DFT results

- FeAl2 in No. 70: HSE06 calculated smallest valence-to-conduction band separation at the same k-point 0.91 eV
- RbCaCoBr5 in No. 15: HSE06 calculated smallest valence-to-conduction band separation at the same k-point 4.41 eV
- C13H14BrNO4 in C2: HSE06 calculated smallest valence-to-conduction band separation at the same k-point 3.80 eV, calculated band gap including spin-orbit coupling 3.77 eV
- NaMg2RuH7 in No. 194: HSE06 calculated smallest valence-to-conduction band separation at the same k-point 4.53 eV, calculated band gap including spin-orbit coupling 4.50 eV
- LiCu2TaSe4 in No. 111: HSE06 calculated smallest valence-to-conduction band separation at the same k-point 2.81 eV, calculated band gap including spin-orbit coupling 2.34 eV, calculated direct band gap with SOC 2.81 eV
- K2HoYSe4 in No. 10: r²SCAN+rVV10 (remark: 4f levels left out) calculated smallest valence-to-conduction band separation at the same k-point 2.26 eV
- Na3Eu2(BO3)3 in No. 38: HSE06 calculated smallest valence-to-conduction band separation at the same k-point 3.14 eV
- C14H16NiO2P2Se4 in No. 2: HSE06 calculated smallest valence-to-conduction band separation at the same k-point 3.02 eV, calculated band gap including spin-orbit coupling 2.89 eV